Calculated properties

* AgAu2ScSi2 in Amm2, #38: PET-MAD-S 1.6 (machine-learned potential) highest zone-centre vibration of the computed cell 360.2 cm⁻¹
* Ti5W in P-1, #2: OFR2 volume 16.6 Å³/atom
* NOSb in Cc, #9: B1WC calculated smallest direct gap 2.988 eV
* Au2GeTe4Zn in I-4, #82, at the lattice parameters of Ag2ZnGeTe4: DFT-r2SCAN (remark: without LO-TO splitting) highest zone-center phonon frequency 200 cm-1
* Br3Cl2In2Tl3 in Cm, #8, -2.4% (001) biaxial strain: DFT-PBEsol (remark: without LO-TO splitting) highest zone-center phonon frequency 133 cm-1
* CuO in Pca21, #29, at the lattice parameters of SnO: r²SCAN+rVV10 mean distance to the nearest neighbour 1.808 Å, mean distance from the Cu site to its 3 nearest neighbours 1.840 Å
* CSc2SiTi in P4/mmm, #123, at the lattice parameters of Sc2TiGaC: rVV10 density of states within about 0.2 eV of the Fermi level 0.710 states/eV per atom
* CoIn3Ni2 in Cmmm, #65: DFT-HSE06 (remark: doubtful: it includes the strain energy of another functional's geometry) formation energy -0.01 eV/atom
* Al4As4BN in R3m, #160: DFT-HSE06 volume 18.3 Å³/atom
* LaZn3 in Pmmn, #59: DFT-r2SCAN electron-phonon coupling constant λ 0.664, electrons' mean free path at 300 K 3.527 nm
* Ge7S5Se2 in R-3m: DFT-PBEsol lowest optical phonon at the zone centre (negative if imaginary) -90.37 cm⁻¹
* RhV in Cmmm, #65: DFT (LDA) (remark: without LO-TO splitting) highest zone-center phonon frequency 315 cm-1
* Al2Ga2TiO8 in C2/m: DFT-HSE06 volume 10.7 Å³/atom
* CuInS4Si in I-4, #82: TASK calculated smallest direct gap 2.421 eV
* IrNb6Ni in Pm-3, #200: DFT-r2SCAN lattice constant a 5.111 Å, density 10.05 g/cm³, mean distance to the nearest neighbour 2.629 Å
* Cu2SnCl6 in R3: HSE06+D3(BJ) calculated smallest direct gap 2.416 eV, hole mass (harmonic mean over directions) 3.348 m_e, shear modulus (Hill average) 9.51 GPa, Young's modulus (Hill average) 24.88 GPa, elastic constant C11 48.79 GPa, elastic constant C12 23.07 GPa
* CuMgRuSi in F-43m, #216: DFT-r2SCAN formation energy -0.17 eV/atom
* PtV8 in I4/mmm, #139: TM formation energy -0.21 eV/atom
* Hf2Te5Se in Pm: rVV10 bulk modulus 38 GPa
* GaAl3P2Bi2 in R3m, -1.5% biaxial strain in the (0001) plane: SG4 energy relative to the unstrained cell 4.513 meV/atom, mean in-plane stress, positive in tension -1.896 GPa
* AuMgSe4Zn2 in I-42m, #121: DFT-r2SCAN volume 24.2 Å³/atom
* Ag2MgPd3 in P-3m1, #164: EAM (force field) elastic constant C11 190.9 GPa, elastic constant C12 96.32 GPa, elastic constant C13 69.24 GPa, elastic constant C33 205.0 GPa, elastic constant C44 19.18 GPa
* Pb5S5TeZn in Cm, #8: DFT-r2SCAN (remark: without LO-TO splitting) highest zone-center phonon frequency 312 cm-1
* TaGe2 in Fddd: DFT-PBEsol lowest optical phonon at the zone centre (negative if imaginary) 95.19 cm⁻¹